{"compound": "amorphous In-Ga-Zn-O (In:Ga:Zn = 2:1:2)", "system": "O atom (bonded to 2 In, 1 Ga and 1 Zn; 2.91 Å from the defect) at an O vacancy (charge 0; the missing O was bonded to 2 In and 2 Zn; nearest metals Zn at 1.6 Å, Zn at 1.7 Å, In at 1.9 Å, In at 2.6 Å and Ga at 3.4 Å)", "method": "HSE06 on r²SCAN geometries", "remark": "such values missed their lab check; a learned potential made the glass; the sign means little, as η is near 1", "¹⁷O quadrupolar coupling constant C_Q [MHz]": -2.73}
{"compound": "amorphous InGaZnO4 of low density (4.75 g/cm³)", "system": "O atom (bonded to 2 In and 2 Ga; 3.58 Å from the defect) at an O vacancy (charge 0; the missing O was bonded to 3 In; nearest metals In at 1.9 Å, In at 2.1 Å, In at 2.4 Å, Ga at 3.3 Å and Ga at 3.6 Å)", "method": "HSE06 on r²SCAN geometries", "remark": "such values missed their lab check; a learned potential made the glass", "¹⁷O quadrupolar coupling constant C_Q [MHz]": 3.07}
{"compound": "amorphous In-Ga-Zn oxide (In:Ga:Zn = 3:1:2)", "system": "O atom (bonded to 3 In and 1 Ga at 1.83 to 2.23 Å), defect-free, quenched sample 3", "method": "r²SCAN with semicore states", "remark": "such values missed their lab check; a learned potential made the glass", "¹⁷O quadrupolar coupling constant C_Q [MHz]": 2.19}
{"compound": "amorphous In-Ga-Zn-O (In:Ga:Zn = 2:1:1)", "system": "O atom (bonded to 4 In; 2.61 Å from the defect) at interstitial H (charge -1; as H on metal; nearest metals Zn at 1.6 Å, In at 2.0 Å, In at 2.4 Å, Zn at 2.8 Å and Ga at 3.7 Å)", "method": "DFT (r2SCAN)", "remark": "such values missed their lab check; a learned potential made the glass; usually not the lowest form at this charge; includes a lasting rearrangement of the glass", "¹⁷O quadrupolar coupling constant C_Q [MHz]": -2.09, "η (EFG)": 0.86}
{"compound": "amorphous In-Zn-O with In:Zn = 1:2", "system": "O atom (bonded to 3 In and 1 Zn; 2.45 Å from the defect) at interstitial H (charge -1; as H on metal; nearest metals Zn at 1.6 Å, In at 2.3 Å, In at 2.5 Å, Zn at 2.8 Å and In at 3.1 Å)", "method": "LAK on r²SCAN geometries", "remark": "such values missed their lab check; a learned potential made the glass; the structure isn't a minimum in HSE06; usually not the lowest form at this charge; includes a lasting rearrangement of the glass", "¹⁷O quadrupolar coupling constant C_Q [MHz]": 1.58}